Computed values

half-Heusler HfPtGe by DFT (PBEsol) (remark: without LO-TO splitting) => maximum zone-center phonon frequency (no LO-TO splitting) 184 1/cm
In6AlAs7 (Cm), -0.8% uniaxial strain along [100] by r2SCAN meta-GGA => E_strained − E_unstrained 0.317 meV/atom, uniaxial tensile stress (negative in compression) -0.458 GPa
trigonal HfSSe (P3m1, No. 156) by PBE+D3(BJ) => theoretical smallest valence-to-conduction band gap at the same k-point 1.573 eV
tetragonal Nb₃MoCo₁₂ (P4/mmm, No. 123), +2% biaxial strain in the (001) plane, other dimensions held by SevenNet-0 (machine-learned potential) => E_strained − E_unstrained 12.96 meV/atom, mean in-plane normal stress in the tension-positive convention 8.113 GPa
rhombohedral Ga₂Al₃As₄Sb (R3m, No. 160) by DFT (PBEsol) => E_form -0.30 eV atom⁻¹
Ni2N2O7 (C2/m) by PBE+U => cell parameter a 6.734 angstrom, length of lattice vector b 7.785 angstrom, unit-cell parameter c 4.122 angstrom, lattice parameter β (conventional cell) 105.1 °
rhombohedral CdZnSn₂O₆ (R3, No. 146) by DFT (PBEsol) => harmonic average of the effective mass of holes over crystal directions 2.511 m_e
orthorhombic Mg₂Cd₂SeTe₃ (Fmm2, No. 42), +1.6% biaxial strain in the (001) plane by DFT (PBEsol) => cell parameter a 9.138 angstrom, length of lattice vector b 9.166 angstrom, unit-cell parameter c 12.33 angstrom, crystallographic density D_x 4.730 g/cm3, average nearest-neighbor distance 2.687 angstrom, distance from tellurium to the closest atom in its first coordination shell 2.785 angstrom